DFT results

[r²SCAN-L] Re-Al-Pb compound ReAlPb (P4/nmm): electronic DOS in a window of about ±0.2 eV centered on the Fermi energy = 0.628 states/eV per atom
[DFT-PBEsol] Mo-Pd compound Mo3Pd (Pm-3n): electronic DOS in a window of about ±0.2 eV centered on the Fermi energy = 0.966 states/eV per atom, isotropic shear modulus μ (Hill approximation) = 88.69 GPa, VRH-averaged elastic modulus E = 239.8 GPa, elastic stiffness c11 = 496.0 GPa, elastic stiffness c12 = 156.5 GPa, elastic stiffness c44 = 55.63 GPa
[DFT-PBEsol] Gd-Ga-Al compound GdGaAl3 (I4mm): electronic DOS in a window of about ±0.2 eV centered on the Fermi energy = 0.550 states/eV per atom, DOS spin polarization near EF = -19.51 %, largest local magnetic moment (spin contribution) = 6.948 μ_B
[BEEF-vdW] Y3Ni2Au (P4/mmm): electronic DOS in a window of about ±0.2 eV centered on the Fermi energy = 0.769 states/eV per atom
[hybrid DFT (HSE06)] NbPS (Immm): electronic DOS in a window of about ±0.2 eV centered on the Fermi energy = 0.290 states/eV per atom
[DFT-PBEsol] CdCu2PbS2Se2 (Fmm2): electronic DOS in a window of about ±0.2 eV centered on the Fermi energy = 0.272 states/eV per atom, isotropic shear modulus μ (Hill approximation) = 18.71 GPa, VRH-averaged elastic modulus E = 51.08 GPa, Poisson's ratio (Voigt–Reuss–Hill average) = 0.365, vL (polycrystal) = 3.829 km/s, vt (polycrystal) = 1.764 km/s
[DFT (r2SCAN)] hcp Ag (P63/mmc), -2% biaxial strain in the (11-20) plane: electronic DOS in a window of about ±0.2 eV centered on the Fermi energy = 0.264 states/eV per atom, average Fermi velocity = 14.25 10⁵ m/s, strain-induced change in total energy = 4.705 meV/atom, average in-plane stress (σxx + σyy)/2 (tensile > 0) = -2.270 GPa
[DFT (r2SCAN)] Au-Li compound AuLi4 (I4/mmm): electronic DOS in a window of about ±0.2 eV centered on the Fermi energy = 0.342 states/eV per atom